{"compound": "Al(Me-amd)(C2H5) adsorbed on Al/Rh-terminated RhAl(110)", "system": "Me-amd: N,N'-dimethylacetamidinate", "method": "r²SCAN+rVV10//rev-vdW-DF2", "remark": "the same calculation in rev-vdW-DF2 missed its lab check", "reaction energy to form it from solid aluminum and gaseous CH4, NH3 and H2 [eV]": 3.35}
{"compound": "single-atom O adsorbate on the mixed Ni+Si termination of NiSi(111)", "method": "r²SCAN+rVV10//rev-vdW-DF2", "remark": "the same calculation in rev-vdW-DF2 missed its lab check", "E_f (vs. H2O(g), H2(g)) [eV]": -1.41}
{"compound": "AlH(CH3)2Br on Al-terminated Al3Ta(110)", "method": "r²SCAN+rVV10//rev-vdW-DF2", "remark": "the same calculation in rev-vdW-DF2 missed its lab check", "reaction energy to form it from solid aluminum and gaseous HBr, CH4 and H2 [eV]": -1.36}
{"compound": "N on O's site in amorphous In-Ga-Zn oxide (In:Ga:Zn = 2:3:1)", "system": "at an O site originally bonded to Ga at 1.91 Å, Zn at 1.95 Å, Zn at 1.98 Å, In at 2.20 Å, Fermi level at the conduction band minimum, against ½N2 and ½O2", "method": "DD-PBE0", "remark": "a learned potential made the glass; not checked against measurements, and a related check on crystals missed; one site in one model; includes a lasting rearrangement of the glass", "E_form, charge state +1 [eV]": 6.00}
{"compound": "Co(0001) with adsorbed Co(CH2CCH2)(CO)2", "method": "RPBE//rev-vdW-DF2", "remark": "the same calculation in rev-vdW-DF2 missed its lab check; some starts fell apart, so it may be short-lived", "reaction energy to form it from solid cobalt and gaseous CH4, H2O and H2 [eV]": 8.24}
{"compound": "NH2 adsorbed on Ru(0001) precovered with 1.3 dmpd per nm²", "system": "1.59 nm² cell, dmpd: 2,4-dimethylpentadienyl", "method": "optB88-vdW//rev-vdW-DF2", "remark": "the same calculation in rev-vdW-DF2 missed its lab check on clean surfaces", "E_f (vs. NH3(g), H2(g)) [eV]": -0.60}
{"compound": "adsorbed CH2CH2OH on Mo(110) with preadsorbed CH2CHCH2 at 2.7 per nm²", "system": "surface cell area 1.12 nm²", "method": "optB88-vdW//rev-vdW-DF2", "remark": "the same calculation in rev-vdW-DF2 missed its lab check on clean surfaces", "E_f [CH4(g)/H2O(g)/H2(g) reference] [eV]": 1.27, "ΔΔE_ads vs. clean surface (positive = weaker binding) [eV]": 0.39}
{"compound": "homoepitaxial Cu adatom on fcc Cu(331)", "system": "larger periodic cell containing 180 sites, ideal bulk-truncated surface", "method": "PBEsol", "remark": "not checked against measurements", "E_form vs. bulk [eV]": 0.32}
{"compound": "Pt(MeCp) adsorbed on Si-terminated PtSi(011) (axes b < a < c)", "method": "rev-vdW-DF2", "remark": "this method missed its lab check", "formation energy w.r.t. Pt(s) + CH4(g) + H2(g) [eV]": 5.25}
{"compound": "Rh(111) with adsorbed CH2NC(CH3)NC", "method": "r²SCAN+rVV10//rev-vdW-DF2", "remark": "the same calculation in rev-vdW-DF2 missed its lab check; the slab's lower magnetic state isn't used", "E_f [CH4(g)/NH3(g)/H2(g) reference] [eV]": 4.73}
{"compound": "Ni(CH3C(O)CHC(CH2)O)(acac) adsorbed on Si-terminated NiSi2(111)", "system": "acac: acetylacetonate", "method": "rev-vdW-DF2", "remark": "this method missed its lab check; some starts fell apart, so it may be short-lived", "reaction energy to form it from solid nickel and gaseous CH4, H2O and H2 [eV]": 8.60}
{"compound": "missing-atom defect in the (310) surface of a bcc W crystal", "system": "unreconstructed", "method": "RPBE", "remark": "not checked against measurements", "E_form vs. bulk [eV]": 0.22}
{"compound": "SiCl3 adsorbed on (100)-oriented, Co/Si-terminated CoSi after prior adsorption of 7.7 O atoms per nm²", "system": "surface cell area 1.17 nm²", "method": "optB88-vdW//rev-vdW-DF2", "remark": "the same calculation in rev-vdW-DF2 missed its lab check on clean surfaces; the surface itself rearranges; the layer rearranges into a lower form than its reference; the layer has a lower arrangement that the search missed", "E_f [HCl(g)/SiH4(g)/H2(g) reference] [eV]": -4.07, "ΔΔE_ads vs. clean surface (positive = weaker binding) [eV]": -0.13}
{"compound": "amorphous InGaZnO4 containing an F_i defect", "system": "site where it relaxes to a fluoride ion in the -1 charge state, F coordinated to Zn (1.96 Å) and Ga (2.00 Å), Fermi level at the CBM, relative to ½F2", "method": "DD-PBE0", "remark": "a learned potential made the glass; not checked against measurements; one site in one model", "E_form, charge state -1 [eV]": -3.77}
{"compound": "F_O defect in a-Ga-Zn-O (Ga/Zn = 1/2)", "system": "oxygen position formerly bound to four zinc atoms at 1.96, 1.97, 1.99 and 2.00 Å, Fermi level at the bottom of the conduction band, relative to half a molecule each of F2 and O2", "method": "HSE06", "remark": "a learned potential made the glass; not checked against measurements; one site in one model", "E_form, charge state +1 [eV]": -0.40, "E_form, charge state -1 [eV]": 0.37}
{"compound": "Ta((CH3)3CN)(HN(CH3)2)(N(CH3)2)N adsorbed on N-terminated ε-TaN(10-11)", "method": "RPBE//rev-vdW-DF2", "remark": "the same calculation in rev-vdW-DF2 missed its lab check", "reaction energy to form it from solid tantalum and gaseous CH4, NH3 and H2 [eV]": 5.24}